Formula; Space group; System; Functional; Remark; E_form [eV]
Ge3Mo2Si; Cm; neutral V_Si defect, 36-atom simulation cell, with respect to the elemental phases; r²SCAN+SOC; doubtful: it includes the strain energy of another functional's geometry; 2.2
Cr4ZnGaS8; I-4m2; neutral Zn-on-S antisite (next to 3 Cr and 1 Zn), 28-atom cell, from the pure elements; PBEsol; -; 3.6
AgAs2CsSi; C2/m; neutral V_Ag defect, 30-atom simulation cell, with respect to the elemental phases; PET-OMat-S+D3(BJ) (machine-learned potential); -; 0.6
InGaP2; R3m; neutral P-on-In antisite (site 1 of 4), 48-atom cell, from the pure elements; r²SCAN; -; 2.5